First-principles data

intermetallic Sr$_2$CaCu$_2$ (#127), Y$_\text{Ca}$, 1 in 6
functional: PET-MAD-S 1.6 (machine-learned potential)
substitution energy: 0.33 eV

NiAs-type aluminum arsenide (#194), Zn$_\text{Al}$, 1 in 18
functional: MACE-MPA-0 (machine-learned potential)
substitution energy: 0.64 eV